Simulation summary

* RbKTeO3 in P-3: r2SCAN effective hole mass parallel to the ab plane 9.9 m0, m*h,∥c 2.0 m0